Simulation summary

InFe2Hf3 (P4/mmm), neutral In monovacancy, 24-atom supercell, referenced to the pure elements by AM05 (remark: doubtful: it includes the strain energy of another functional's geometry) → formation energy 2.60 eV
Ir2CeGe2 (P4/nmm), (100) face, 6.3 Å thick film by PBEsol → mean distance to the nearest neighbour 2.553 Å, distance between the film's outermost nuclei 4.652 Å, shortest distance between two atoms 2.380 Å
face-centered cubic Ru, Ni at a substitutional site, substitution level 1/27 by r²SCAN+rVV10 → density of states within about 0.4 eV of the Fermi level 0.992 states/eV per atom
CuAg5 (Cm), (010) face, 7.1 Å thick film by PBEsol → work function 4.30 eV
SnCa3Se4 (P4/mmm), (110) face, 5.9 Å thick film by r²SCAN+SOC → surface energy 0.35 J/m2
In5RhYb (P4/mmm) by r²SCAN+SOC (remark: doubtful: the average over energy may be far from the value at the Fermi level itself, and can even change the other way) → density of states within about 0.4 eV of the Fermi level 1.395 states/eV per atom
Pd2Pt8Rh (C2/m), (001) face, 11.9 Å thick film by r²SCAN+D3(BJ)-ATM → work function 5.11 eV
chalcostibite CuSbS2, Au-for-Cu substitution, substitution level 1/8 by LDA → calculated widest gap near the Fermi level 0.604 eV, calculated gap between filled and empty levels 0.604 eV [experiment: undoped CuSbS2 (Pnma): band gap = 1.5 eV]
GeSi3C (R-3m), neutral Ge-on-Si antisite defect (site 1 of 3), 40-atom simulation cell by PBEsol → density of states within about 0.4 eV of the Fermi level 0.093 states/eV per atom
Hf2CuSi4 (Cmcm), (001) surface, 3.6 Å film by HSE06 (remark: doubtful: it includes the strain energy of another functional's geometry) → surface energy 1.81 J/m2
AlIn3N3P (P3m1) by r²SCAN → density of states within about 0.4 eV of the Fermi level 0.079 states/eV per atom
eta-Cu3Ti3O by SevenNet-0 (machine-learned potential) → formation energy -0.88 eV/atom
Zn2IrMg (I4/mmm), Rh-for-Ir substitution, substitution level 1/9 by r²SCAN → substitution energy -0.27 eV
GeN3Br (P21/m) by r²SCAN → calculated band gap 3.19 eV
Co3Mn2Ge (P-3m1) by PBEsol → transverse speed of sound in a polycrystal 3.495 km/s, elastic Debye temperature 518.6 K
Pb2MgSe3 (P-3m1), (10-10) face, 7.2 Å thick film by HSE06 → electron affinity 3.57 eV